Computed values

Na$_6$Mg(SO$_4$)$_4$ in P1, #1 by r2SCAN+rVV10 → formation energy -2.04 eV atom⁻¹